Computed values

According to MACE-MPA-0 (machine-learned potential), IrNiGe2 (Pmn21) has a shear modulus (Hill average) of 61.14 GPa and a Young's modulus (Hill average) of 161.5 GPa.
At the GGA-PBEsol level, BeAlCo2 (Fm-3m) shows a shear modulus (Hill average) of 120.7 GPa, a Young's modulus (Hill average) of 301.8 GPa, a highest zone-centre vibration of the computed cell of 442.1 cm⁻¹, a Drude plasma energy (mean over directions) of 5.584 eV, a resistivity times mean free path, ρλ (mean over directions) of 9.125 10⁻¹⁶ Ω m² and an energy of mixing from BeCo and AlCo in the Pm-3m structure of 41.05 meV/atom.
According to PET-MAD-S 1.6 (machine-learned potential), HfZr3Nb4N8 (P-6m2) has a shear modulus (Hill average) of 176.4 GPa, a Young's modulus (Hill average) of 426.2 GPa, an elastic constant C11 of 486.5 GPa, an elastic constant C12 of 144.7 GPa, an elastic constant C13 of 93.59 GPa and an elastic constant C33 of 550.7 GPa.
At the PET-OMat-S (machine-learned potential) level, Fe6Co4NiPt (C2/m) shows a shear modulus (Hill average) of 54.27 GPa, a Young's modulus (Hill average) of 147.1 GPa and a highest zone-centre vibration of the computed cell of 290.9 cm⁻¹.
At the GFN1-xTB (tight binding) level, In2Ga3AlN6 (P3m1) shows a shear modulus (Hill average) of 40.85 GPa, a Young's modulus (Hill average) of 106.5 GPa, an elastic constant C11 of 148.2 GPa, an elastic constant C12 of 61.98 GPa, an elastic constant C13 of 54.65 GPa and an elastic constant C33 of 174.9 GPa.
At the PET-OMat-S (machine-learned potential) level, CoNiAl2 (Pmm2) shows a shear modulus (Hill average) of 64.44 GPa, a Young's modulus (Hill average) of 168.2 GPa, a Poisson's ratio (Hill average) of 0.305, a longitudinal speed of sound in a polycrystal of 6.318 km/s, a transverse speed of sound in a polycrystal of 3.349 km/s and an elastic Debye temperature of 481.5 K.
At the MACE-MPA-0 (machine-learned potential) level, MgOsO3 (R-3c) shows a shear modulus (Hill average) of 49.10 GPa, a Young's modulus (Hill average) of 134.9 GPa, an elastic constant C11 of 346.1 GPa, an elastic constant C12 of 230.7 GPa, an elastic constant C13 of 149.1 GPa and an elastic constant C33 of 146.5 GPa.
At the PET-OMAD-S (machine-learned potential) level, SnSi2CGe2 (Imm2) shows a shear modulus (Hill average) of 51.43 GPa and a Young's modulus (Hill average) of 129.6 GPa.
At the PET-OMAD-S+D3(BJ) (machine-learned potential) level, phosphorus(III) iodide (R-3) shows a shear modulus (Hill average) of 15.46 GPa, a Young's modulus (Hill average) of 37.58 GPa, an elastic constant C11 of 53.32 GPa, an elastic constant C12 of 10.85 GPa, an elastic constant C13 of 9.61 GPa and an elastic constant C33 of 35.05 GPa.
According to PET-MAD-S 1.6 (machine-learned potential), TiTaVMoSi8 (Pmm2) has a shear modulus (Hill average) of 72.07 GPa, a Young's modulus (Hill average) of 186.5 GPa and a highest zone-centre vibration of the computed cell of 465.3 cm⁻¹.
At the EAM (force field) level, FeCoPt2 (Pmmm) shows a shear modulus (Hill average) of 61.55 GPa, a Young's modulus (Hill average) of 169.2 GPa, a Poisson's ratio (Hill average) of 0.374, a longitudinal speed of sound in a polycrystal of 4.333 km/s, a transverse speed of sound in a polycrystal of 1.942 km/s and an elastic Debye temperature of 278.5 K.
As measured, Se (P3121) has a Debye temperature of 152 K. As measured, Se (amorphous) has a Young's modulus of 10.3 GPa (293 K), a Poisson's ratio of 0.329 (glass), a longitudinal speed of sound of 1.83 km/s and a transverse speed of sound of 0.96 km/s (290 K). As measured, Se (trigonal gray, P3121) has a shear modulus of 6.6 GPa (polycrystal). According to MACE-MPA-0+D3(BJ) (machine-learned potential), elemental selenium (C2) (remark: doubtful: it relaxed to a cell whose proportions differ from the given one's by over 8%) has a shear modulus (Hill average) of 7.23 GPa, a Young's modulus (Hill average) of 19.41 GPa, a Poisson's ratio (Hill average) of 0.343, a longitudinal speed of sound in a polycrystal of 2.575 km/s, a transverse speed of sound in a polycrystal of 1.258 km/s and an elastic Debye temperature of 137.4 K.
According to MACE-MPA-0+D3(BJ) (machine-learned potential), Hf2GeSiO8 (I-4) has a shear modulus (Hill average) of 101.8 GPa, a Young's modulus (Hill average) of 266.6 GPa, an elastic constant C11 of 422.4 GPa, an elastic constant C12 of 172.8 GPa, an elastic constant C13 of 146.9 GPa and an elastic constant C33 of 340.5 GPa.
At the PET-OMat-S (machine-learned potential) level, ordered W0.5Mo0.5N (Pmc21) shows a shear modulus (Hill average) of 191.4 GPa, a Young's modulus (Hill average) of 480.6 GPa and a Poisson's ratio (Hill average) of 0.255.
According to GGA-PBEsol, YSc2N3 (Immm) has a shear modulus (Hill average) of 145.3 GPa and a Young's modulus (Hill average) of 349.0 GPa.
At the SevenNet-0 (machine-learned potential) level, Ti2NbN3 (C2/m) shows a shear modulus (Hill average) of 97.97 GPa and a Young's modulus (Hill average) of 261.7 GPa.